Q: What does HSE06 give for Mo$_{\mathrm{V}}$ in YVO$_4$ (yttrium orthovanadate) (space group I4$_1$/amd) (remark: further charges may be stable)?
A: The 0–0 transition energy for hole capture starting from charge state 0 is 3.92 eV, the relaxation energy E$_{rel}$ (hole capture, initial charge 0) is 1.28 eV, the mean phonon energy E$_{ph}$ for capture of a hole by the 0 charge state is 85 meV, the lower limit of the Huang-Rhys parameter for hole capture at q = 0 is 15.1, the classical barrier for nonradiative hole capture in charge state 0 is 1.36 eV and the PL peak position for radiative hole capture by the 0 charge state is 2.64 eV.